With HISS, we obtain for the V_PH complex close to the In₀.₅Ga₀.₅As(pseudomorphic)/InP(001) interface (2.3 Å deep in InP, measured from interface 1) (remark: one site in one model; shallow levels aren't counted) a stable charge state at the VBM of In₀.₅Ga₀.₅As of 2 e and a stable charge state at the CBM of In₀.₅Ga₀.₅As of 0.00 e.

With TASK, we obtain for In on Al's site near the interface of Al2O3 on As-terminated In0.5Ga0.5As(001) (0.2 Å into the amorphous Al2O3 from interface 1, the upper As-terminated (001) face of In0.5Ga0.5As against Al2O3, at a site bonded to 1 As + 4 O) (remark: one site in one model; shallow levels aren't counted; includes a wider rearrangement of the stack) a stable charge state at the VBM of In₀.₅Ga₀.₅As of 0.00 e and a stable charge state at the CBM of In₀.₅Ga₀.₅As of -2 e.